formula	space group	system	functional	result
Mg2(SeO3)F2	Pnma	F on O's site, site 4c at 0.16 0.25 0.1	r²SCAN with HSE06 band edges	emission width at 300 K (electron capture at charge +1) 0.95 eV
CdSiP2	I-42d	Co on Cd's site	DFT-HSE06	emission width at 300 K (hole capture at charge -1) 0.25 eV
cubic lanthanum oxide	Ia-3, no. 206	magnesium replacing lanthanum, Wyckoff position 8a (0, 0, 0)	r²SCAN with HSE06 band edges	emission width at 300 K (electron capture at charge 0) 0.71 eV
zinc-blende Ge0.5Si0.5	-	sodium replacing silicon	r²SCAN with HSE06 band edges	emission width at 300 K (hole capture at charge -1) 0.26 eV